Task: estimate the ωB97M-V//ωB97X-D3(BJ) result for the dissociation of TaF4Cl⁻ into TaF3Cl and F⁻ in the gas phase (remark: not checked against measurements).
Answer: 0 K dissociation energy 4.08 eV

Task: estimate the harmonic transition-state theory on r2SCAN+rVV10//rev-vdW-DF2 result for the bond scission of adsorbed SiH2Cl2 that gives SiH2Cl* and Cl* on molybdenum (111) (remark: the same calculation in rev-vdW-DF2 missed its lab check on barriers; it probably has a faster way to split).
Answer: log10(kf/s⁻¹) at 200 °C 12.0, log10(kf/s⁻¹) at 300 °C 12.1, log10(kf/s⁻¹) at 400 °C 12.2, log10 of the reverse reaction rate per site in s⁻¹ at unit coverages and 300 °C -9.5 and log10 of the reaction probability per incident gas molecule at 300 °C 0.0

Q: What does r2SCAN+rVV10 give for the reaction In-O + H2O → In-OH + H-O of one molecule with one In-O bond in a-In2O3 (at one 2.19 Å bond picked as typical, with the attacked In bonded to 6 O, and the leaving O to 4 In at angles of 98°, 106° and 108° to the bond, before the molecule comes) (remark: a learned potential made the glass)?
A: The q_Bader(attacked In) is 1.96 e and the leaving O Bader charge is -1.28 e.

Task: estimate the ωB97M-V/SMD//B3LYP-D4 result for the acid hydrolysis of the Si-O bond in the silicon oxynitride cluster model Si(NHSiH3)2(OH)-OSiH3 by aqueous H3O⁺ (extra explicit waters: 3, etchant: 1 M, mechanism: associative) (remark: this method missed its lab check; the change with temperature is unreliable).
Answer: Gibbs energy of activation at 80 °C taken as the largest increase from the reactants or any preceding minimum 73.5 kJ/mol, log10 of the reaction rate per bond in 1/s from the Eyring equation at 80 °C with 1 M etchant 2.0, Gibbs energy of activation at 160 °C taken as the largest increase from the reactants or any preceding minimum 92.4 kJ/mol and log10 of the reaction rate per bond in 1/s from the Eyring equation at 160 °C with 1 M etchant 1.8